We ran SevenNet-l3i5 (machine-learned potential) on Zr3Ga4 intermetallic (Immm, #71) and found that its enthalpy of formation is -0.56 eV/atom.
We ran DFT-LDA on C10H2F4O2Te (P-1, #2) (remark: doubtful: it includes the strain energy of another functional's geometry) and found that its enthalpy of formation is -0.44 eV/atom.
We ran r2SCAN+rVV10 on tantalum vanadium platinum selenide (TaVPt2Se8) (P-1, #2) and found that its enthalpy of formation is -0.59 eV/atom.
When Mg2LaTaO6 (R3) is calculated with DFT (r2SCAN), the enthalpy of formation is -3.28 eV/atom.